DFT results

crystal & functional & remark & electron barrier [eV] & hole barrier [eV] \\
\hline
NbRh deposited on diamond(110) & r2SCAN with HSE06 band edges & this method failed its lab check & 4.19 & 1.11 \\
Cmcm ScGe(111) on P63/mmc GaSe(0001) & r2SCAN+rVV10 with HSE06 band edges & this method failed a lab check: a barrier's change between two metals on one substrate & 0.38 & 1.41 \\